DFT results

Within PBEsol ΔSCF on r2SCAN+rVV10 geometries, a surface Zr atom (bonded to 6 O and H; 1.3 Å below the adsorbate-free surface's top heavy atom) beside intact adsorbed HfCp(NMe2)3 on clean monoclinic ZrO2(-111) surface (coverage 0.75 per nm²) (remark: its lab check passed, but had no case like this; its calibration, in a metal, may not carry over; less sure, as electrons probably drifted into a level that the hole pulls down; less sure for a transition metal in a compound) is found to have a BE(Zr 3d5/2) relative to E_vac of the surface prior to adsorption (single-line experimental calibration) of 186.55 eV.